Calculations on In/Nb co-substituted Pca2₁ Hf0.5Zr0.5O2 (In on 12.5% of cation sites, Nb on 12.5% of cation sites) (zero stress, one Hf12Zr12In4Nb4O64 special quasirandom structure (SQS)) with r2SCAN+rVV10 yield an effective CN of In of 6.5, a mean bond length of indium atoms of 2.192 angstrom, an effective CN of Hf of 6.7, a mean bond length of hafnium atoms of 2.130 angstrom, an effective CN of Zr of 6.7 and a mean bond length of zirconium atoms of 2.142 angstrom.

Calculations on (In, Ta) co-doped rutile TiO2 with 1 In and 1 Ta on Ti sites in 8 formula units (minimum-energy configuration among those examined, symmetry P1, at zero applied stress) with r2SCAN+rVV10 (remark: not checked against measurements; functionals give different space groups) yield an effective coordination number (ECN) of indium of 6, a greatest distance of any In atom from its ideal site of 0.01 angstrom, an avg. bond distance for Ta of 1.979 angstrom, a d_min of Ta bonds of 1.953 angstrom, an effective coordination number (ECN) of tantalum of 6 and a greatest distance of any Ta atom from its ideal site of 0.06 angstrom.

With r2SCAN+rVV10, we obtain for non-polar orthorhombic ZrO2 (space group Pbcn) co-doped with 6.25 cat.% In and 6.25 cat.% Ta (zero stress, one Zr28In2Ta2O64 special quasirandom structure (SQS)) an effective CN of In of 5.9, a mean bond length of indium atoms of 2.150 angstrom, an effective CN of Zr of 5.7, a mean bond length of zirconium atoms of 2.094 angstrom, an effective CN of Ta of 5.7 and a mean bond length of tantalum atoms of 1.984 angstrom.

Calculations on charge-compensated In-doped tetragonal Hf0.5Zr0.5O2 (P42/nmc) with In on 12.5% of cation sites and vacancies on 3.12% of O sites (zero stress, one Hf14Zr14In4O62 special quasirandom structure (SQS)) with r2SCAN+rVV10 yield an effective CN of In of 6.1, a mean bond length of indium atoms of 2.189 angstrom, an effective CN of Hf of 6.6, a mean bond length of hafnium atoms of 2.140 angstrom, an effective CN of Zr of 6.7 and a mean bond length of zirconium atoms of 2.153 angstrom.